First-principles data

Compound; Symmetry; System; Theory; Result
(001)-oriented Pd16B3 surface; C2/c; -; DFT-r2SCAN; r2SCAN E_ads(CO2, molecular) -0.22 eV
ordered Mg0.8Zn0.2O; P-1; -; DFT-HSE06; calculated smallest valence-to-conduction band separation at the same k-point 5.70 eV
Na3AgSn2S6; C2/m; -; DFT-r2SCAN; electronic contribution to the dielectric constant from r2SCAN 6.10
ordered GaSe0.5S0.5; P6_3mc; -; DFT-r2SCAN; average volume per atom 24 Å3/atom
In9Se8; P6_3/mmc; non-spin-polarized; r2SCAN+rVV10; "D_calc 5.19 g/cm^3; cohesion energy 3.21 eV/atom; density of states at the Fermi energy 0.272 per eV per atom"
TiV2W; Fm-3m; -; DFT-r2SCAN; magnetic moment per atom 0.7 μ_B/atom
(100)-oriented Sr3SiO5 surface; P4/ncc; -; r2SCAN+rVV10; VBM depth below vacuum 3.6 eV
Hg8Cd7PdO16; P2_1/c; -; HSEsol; calculated VBM–CBM gap 1.4 eV